Simulation summary

Task: estimate the r²SCAN result for Co4 Ga2 Nb3 in P-3m1.
Answer: 4d-projected local density of states at the Fermi level per eV per niobium atom 0.61, 3d-projected local density of states at the Fermi level per eV per cobalt atom 0.33, 4s-projected local density of states at the Fermi level per eV per gallium atom 0.021 and 4p-projected local density of states at the Fermi level per eV per gallium atom 0.14

Task: estimate the HSE result for Po1 Se5 Tl4 in I4/m.
Answer: calculated E_gap 0.00 eV